Simulation summary

compound; theory; valence offset (film less substrate) [eV]; conduction offset (film less substrate) [eV]
Y₂MoO₆(010)/LaTaO₄(100) junction; r²SCAN+rVV10 with HSE06 band edges; 0.34; -1.33